First-principles data

When Ba2Ag2Bi2Se3S3 (Pm) is calculated with DFT-PBEsol (remark: doubtful), the hole mass (harmonic mean over directions) is 1.313 m_e.
We ran DFT (LDA) on C16H12Te2 (P2_1) (remark: doubtful) and found that its hole mass (harmonic mean over directions) is 2.844 m_e.
We ran r2SCAN+D4 on ZnAs2Te (R3m) (-0.5% biaxial strain in the (0001) plane) and found that its hole mass (harmonic mean over directions) is 0.252 m_e, its energy relative to the unstrained cell is 0.493 meV/atom and its mean in-plane stress, positive in tension is -0.588 GPa.
When beta-bismuth oxide is calculated with MS2 (remark: doubtful), the hole mass (harmonic mean over directions) is 2.521 m_e.
When Mg2ZnO3 (I4/mmm) (+1% biaxial strain parallel to (100)) is calculated with mBJ (remark: doubtful), the hole mass (harmonic mean over directions) is 1.003 m_e.
We ran DFT (LDA) on Ba2Bi2O5 (Ima2) and found that its hole mass (harmonic mean over directions) is 0.308 m_e.
We ran DFT-HSE06 on dicesium hexachloroplutonate (P-3m1) and found that its hole mass (harmonic mean over directions) is 2.840 m_e and its largest spin moment on one atom is 3.982 μB.
When C4Br4S3 (P-1) is calculated with r2SCAN+D3(BJ) (remark: doubtful), the hole mass (harmonic mean over directions) is 2.918 m_e.
We ran DFT-r2SCAN on strontium hafnate (Cmcm) and found that its hole mass (harmonic mean over directions) is 2.400 m_e.
When Hg2CrAl3O8 (R-3m) is calculated with DFT-r2SCAN (remark: doubtful), the hole mass (harmonic mean over directions) is 3.242 m_e.
We ran DFT-PBEsol on BaSrCdP2 (Cmc21) and found that its hole mass (harmonic mean over directions) is 0.325 m_e.
When C13H12N2O2 (P-1) (+2.4% biaxial strain parallel to (001)) is calculated with DFT (LDA), the hole mass (harmonic mean over directions) is 5.504 m_e.